Nb-substituted perovskite KTaO₃ (2 Nb on Ta sites per 8 formula units) (one special quasirandom structure, stress-free) was studied in HSE06 on r2SCAN+rVV10 geometries (remark: not checked against measurements), where its energy relative to 0.75 perovskite KTaO3 + 0.25 perovskite KNbO3 equals 9.1 meV per formula unit.